First-principles data

Formula  Space group  Case  Functional  Remark  Result
ZrGe  Cmcm  (010) surface, 5.0 Å film  HSE06  doubtful  work function Φ 3.46 eV
Ni5Si  Pmmn  (010) slab, 10.9 Å film  r2SCAN  -  calculated bandgap energy 0.00 eV
Li2TaO3  C2/m  -  HSE06  -  calculated largest eigenvalue gap in the neighborhood of the Fermi level 2.804 eV; calculated energy gap between occupied and unoccupied states 1.472 eV
Y2BiTe  R-3m  (11-20) surface, 4.4 Å film  SG4  doubtful  electronic density of states near the Fermi level (within about 0.2 eV) 0.741 states/eV per atom